We ran B3LYP-D4/C-PCM on the second intermediate (Int2) for HF2⁻ attack on SiF3-OSiH3 (a cluster representing SiO2) leading to Si–O bond rupture in water (1 further explicit water, etchant at 1 mol/L, associative path; at this point: adduct) and found that its Si–O distance to the leaving group is 1.736 Å.
We ran B3LYP-D4/C-PCM on the aqueous-phase intermediate in acid hydrolysis of the Si-O bond of cluster Si(OSiH3)F2-OSiH3 (SiO2 model) with H3O⁺ (no further explicit waters, etchant at 1 mol/L, associative path; at this point: adduct) and found that its Si–O distance to the leaving group is 1.841 Å.